We ran ωB97M-V/SMD//B3LYP-D4 with no outer waters on aqueous-phase [Ta(O2)3(H2O)2]− (distorted dodecahedral, singlet, ligand bound by 6 O; ligand, in any protonation state: peroxide) and found that its lowest Wiberg bond order from Ta to the ligand's O is 0.64, its highest Wiberg bond order from Ta to the ligand's O is 0.70, its lowest Wiberg bond order from Ta to water is 0.27 and its highest Wiberg bond order from Ta to water is 0.32.